First-principles data

Calculations on TiPt8 (I4/mmm) with DFT (r2SCAN) yield a ρ of 19.59 g/cm³, a formation energy with respect to competing phases of -38 meV atom⁻¹, an atomization energy per atom of 6.06 eV per atom and a DOS at the Fermi level of 0.97 per eV per atom.
With DFT (r2SCAN), we obtain for CuIn31O32 (I4mm) a shear modulus μ of 27 GPa and an elastic modulus of 73 GPa.
Calculations on Zr3ZnO (Cmcm) with DFT (r2SCAN) yield a surface energy γ of the lowest-energy face in its most stable termination of 1.63 J m-2 and a Φ (lowest-energy face, lowest-energy termination) of 3.71 eV.
With the study of a defect (r2SCAN, against HSE06's band edges, with one trapped carrier's self-interaction removed), we obtain for a Li interstitial defect in monoclinic HfO2 (P21/c) an E_f(defect) at EF = (EV + EC)/2 for the most favorable chemical potentials of -0.41 eV and a ΔEf of the interstitial (EF at mid-gap, μ of the pure element) of -0.89 eV.